Calculated properties

With ωB97M-V//ωB97X-D3(BJ), we obtain for the gas-phase dissociative ionization e⁻ + RuF4 → RuF3 + F⁺ + 2 e⁻ (remark: not checked against measurements) a reaction threshold energy from thermochemistry at 0 K of 20.71 eV.
With ωB97M-V//ωB97X-D3(BJ), we obtain for the gas-phase dissociative electron attachment e⁻ + Sn(GeH3)Cl3 → Sn(GeH3)Cl2 + Cl⁻ (remark: not checked against measurements) a reaction threshold energy from thermochemistry at 0 K of 0.10 eV.
With r²SCAN-D4//ωB97X-D3(BJ), we obtain for the gas-phase dissociative electron attachment e⁻ + GaF3(CO) → GaF3⁻ + CO (remark: not checked against measurements) a reaction threshold energy from thermochemistry at 0 K of -1.39 eV.
Calculations on the gas-phase dissociative ionization e⁻ + Nb(NtBu)Br → NbBr + NtBu⁺ (rearranged) + 2 e⁻ with r²SCAN-D4//ωB97X-D3(BJ) (remark: not checked against measurements) yield a reaction threshold energy from thermochemistry at 0 K of 11.20 eV.
Calculations on the gas-phase dissociative ionization e⁻ + Co(O2CH) → Co + O2CH⁺ (rearranged) + 2 e⁻ with CCSD(T)//ωB97X-D3(BJ) (remark: not checked against measurements) yield a reaction threshold energy from thermochemistry at 0 K of 11.71 eV.
Calculations on the gas-phase ion-pair formation e⁻ + Mo(EtCp)(CO)(NO) → Mo(EtCp)(NO)⁻ + CO⁺ + e⁻ with r²SCAN-D4//ωB97X-D3(BJ) (remark: not checked against measurements; the double hybrid and the other functionals disagree) yield a reaction threshold energy from thermochemistry at 0 K of 14.88 eV.
With PBE0-D3(BJ)//ωB97X-D3(BJ), we obtain for the gas-phase dissociative electron attachment e⁻ + MoO2Cl(NEtMe) → MoO2(NEtMe) + Cl⁻ (remark: not checked against measurements) a reaction threshold energy from thermochemistry at 0 K of 0.81 eV.
Calculations on the gas-phase dissociative ionization e⁻ + SnMe2(iPr) → SnMe(iPr) + CH3⁺ + 2 e⁻ with B2GP-PLYP-D3(BJ)//ωB97X-D3(BJ) (remark: not checked against measurements) yield a reaction threshold energy from thermochemistry at 0 K of 11.42 eV.
With PBE0-D3(BJ)//ωB97X-D3(BJ), we obtain for electron-impact dissociative attachment of GaOF gas forming GaO and F⁻ (remark: not checked against measurements) a reaction threshold energy from thermochemistry at 0 K of 1.27 eV.
Calculations on the gas-phase ion-pair formation e⁻ + TiF2(NMe2) → TiF(NMe2)⁺ + F⁻ + e⁻ with B2GP-PLYP-D3(BJ)//ωB97X-D3(BJ) (remark: not checked against measurements) yield a reaction threshold energy from thermochemistry at 0 K of 9.69 eV.
Calculations on electron ionization of gaseous Ru(CO)(NH$_{3}$) with neutral loss of Ru(NH$_{3}$) to leave CO⁺ and 2 free electrons with ωB97M-V//ωB97X-D3(BJ) (remark: not checked against measurements; a ground state's spin is unsure) yield a reaction threshold energy from thermochemistry at 0 K of 16.88 eV.
Calculations on the gas-phase dissociative electron attachment e⁻ + GaHEt → GaEt + H⁻ with r²SCAN-D4//ωB97X-D3(BJ) (remark: not checked against measurements) yield a reaction threshold energy from thermochemistry at 0 K of 1.14 eV.
Calculations on the gas-phase dissociative ionization e⁻ + Hf(NMe2)(OH)2 → Hf(NMe2)(OH) + OH⁺ + 2 e⁻ with r²SCAN-D4//ωB97X-D3(BJ) (remark: not checked against measurements) yield a reaction threshold energy from thermochemistry at 0 K of 18.85 eV.
Calculations on electron-impact dissociative attachment of Si(O)HBr gas forming SiHBr and O⁻ with CCSD(T)//ωB97X-D3(BJ) (remark: not checked against measurements) yield a reaction threshold energy from thermochemistry at 0 K of 4.59 eV.
Calculations on OH⁻ formation from gaseous HOCO by electron-induced ion-pair dissociation, leaving CO⁺ (parent molecule: hydroxyformyl radical) with ωB97M-V//ωB97X-D3(BJ) (remark: not checked against measurements; unsure, as CCSD(T) disagrees) yield a reaction threshold energy from thermochemistry at 0 K of 13.52 eV.
Calculations on gas-phase AlH$_{2}$⁺ production via e⁻ + AlH$_{2}$(NH$_{3}$) → AlH$_{2}$⁺ + NH$_{3}$ + 2e⁻ with r²SCAN-D4//ωB97X-D3(BJ) (remark: not checked against measurements) yield a reaction threshold energy from thermochemistry at 0 K of 8.32 eV.
With r²SCAN-D4//ωB97X-D3(BJ), we obtain for the gas-phase dissociative electron attachment e⁻ + InH(NMe2) → In(NMe2) + H⁻ (remark: not checked against measurements) a reaction threshold energy from thermochemistry at 0 K of 0.51 eV.
With PBE0-D3(BJ)//ωB97X-D3(BJ), we obtain for the appearance of F⁺ from gaseous SeF$_{2}$ under electron impact (co-products: SeF + 2 e⁻) (remark: not checked against measurements) a reaction threshold energy from thermochemistry at 0 K of 20.90 eV.
Calculations on the gas-phase dissociative ionization e⁻ + B(O)Me → BO⁺ + CH3 + 2 e⁻ with r²SCAN-D4//ωB97X-D3(BJ) (remark: not checked against measurements) yield a reaction threshold energy from thermochemistry at 0 K of 17.88 eV.
Calculations on the gas-phase dissociative ionization e⁻ + AlMe2(NH3) → AlMe(NH3)⁺ + CH3 + 2 e⁻ with CCSD(T)//ωB97X-D3(BJ) (remark: not checked against measurements) yield a reaction threshold energy from thermochemistry at 0 K of 8.62 eV.
With r²SCAN-D4//ωB97X-D3(BJ), we obtain for the reaction SeO$_{2}$Br$_{2}$(g) + e⁻ → SeOBr$_{2}$⁻(g) + O(g) (remark: not checked against measurements) a reaction threshold energy from thermochemistry at 0 K of -0.67 eV.
With ωB97M-V//ωB97X-D3(BJ), we obtain for the gas-phase electron–PCl$_{2}$(NCO) collision process yielding the PCl(NCO)⁺ fragment ion, a neutral Cl atom and 2 free electrons (remark: not checked against measurements) a reaction threshold energy from thermochemistry at 0 K of 11.41 eV.
With B2GP-PLYP-D3(BJ)//ωB97X-D3(BJ), we obtain for the gas-phase dissociative ionization e⁻ + InCl2(OMe) → InCl2⁺ + OCH3 + 2 e⁻ (remark: not checked against measurements) a reaction threshold energy from thermochemistry at 0 K of 11.01 eV.
Calculations on the gas-phase dissociative ionization e⁻ + SiH2(OSiH3) → SiH2⁺ + SiH3O + 2 e⁻ with B2GP-PLYP-D3(BJ)//ωB97X-D3(BJ) (remark: not checked against measurements) yield a reaction threshold energy from thermochemistry at 0 K of 13.52 eV.